DFT results

crystal, case, theory, remark, frozen-ion piezoelectric constant e33 [C/m2], "e33, ionic part [C/m2]", clamped-ion elastic modulus C33 [GPa]
"Ge-substituted Pca2₁ Hf0.5Zr0.5O2, 3.12% of cation sites", "stress-free, one Zr16Hf15GeO64 SQS, monodomain, 1 = long axis, 3 = polarization direction with fluorite as the nonpolar reference", r²SCAN+rVV10, -, 0.62, -2.21, 442
wurtzite Al0.75Sc0.25N doped with 12.5% Y on the cation sites, "σ = 0, monodomain, single SQS configuration, Al30Sc12Y6N48", r²SCAN+rVV10, -, -0.50, 3.07, 351
Pca21-phase Hf0.5Zr0.5O2 doped with 6.25% La and 3.12% Ge (cation-site basis) and containing 1.56% compensating O vacancies (O-site basis), "stress-free, one Zr15Hf14La2GeO63 SQS, monodomain, 1 = long axis, 3 = polarization direction with fluorite as the nonpolar reference", r²SCAN+rVV10, -, 0.56, -1.80, 424
"polar orthorhombic (Pca21) ZrO2 with Al on 12.5% of the cation sites, Ge on 6.25% of the cation sites and compensating vacancies on 3.12% of the O sites", "stress-free, one quasi-random Zr26Al4Ge2O62 cell, single domain, axis 1 the long one and 3 along the polarization as counted from fluorite", r²SCAN+rVV10, the polar phase is strongly distorted, 0.38, -1.91, 414
wurtzite AlN with Zn on 16.7% of the cation sites and Zr on 16.7% of the cation sites, "(0001) film at +2% biaxial strain, one quasi-random Al32Zn8Zr8N48 cell, single domain", r²SCAN+rVV10, -, -0.49, 3.14, 379
wurtzite Al0.83Sc0.17N doped with 2.08% Lu on the cation sites, "σ = 0, monodomain, single SQS configuration, Al39Sc8LuN48", r²SCAN+rVV10, -, -0.50, 2.45, 407
wurtzite Al0.67Sc0.33N co-doped with Ca (2.08% of cation sites) and Si (2.08% of cation sites), "σ = 0, monodomain, single SQS configuration, Al30Sc16SiCaN48", r²SCAN+rVV10, -, -0.51, 3.03, 363
"scandium-doped Hf0.5Zr0.5O2 in the polar Pca2_1 phase, Sc on 6.25% of cation sites with compensating V_O on 1.56% of O sites", "(001) thin film under +3% epitaxial strain, equal biaxial, one Hf15Zr15Sc2O63 SQS supercell, single-domain, Cartesian 1 along the longest lattice vector of the polar cell, 3 along +P with fluorite as the zero of polarization", r²SCAN+rVV10, -, 0.53, -2.82, 404
"Y- and Nb-codoped o-HfO2 (Pca2₁), Y at 12.5% and Nb at 12.5% of the cation sublattice", "stress-free, one Hf24Y4Nb4O64 SQS, monodomain, 1 = long axis, 3 = polarization direction with fluorite as the nonpolar reference", r²SCAN+rVV10, -, 0.63, -2.27, 440
"Ti-substituted Pca2₁ Hf0.5Zr0.5O2, 12.5% of cation sites", "(001) thin film under +2% epitaxial strain, equal biaxial, one Hf14Zr14Ti4O64 SQS supercell, single-domain, Cartesian 1 along the longest lattice vector of the polar cell, 3 along +P with fluorite as the zero of polarization", r²SCAN+rVV10, -, 0.57, -4.08, 427
wurtzite ZnO with Ca on 33.3% of the cation sites, "stress-free, one quasi-random Zn32Ca16O48 cell, single domain", r²SCAN+rVV10, -, -0.49, 2.38, 232
polar orthorhombic (Pca21) ZrO2 with Ce on 6.25% of the cation sites, "(001) film at +2% biaxial strain, one quasi-random Zr30Ce2O64 cell, single domain, axis 1 the long one and 3 along the polarization as counted from fluorite", r²SCAN+rVV10, -, 0.61, -2.99, 399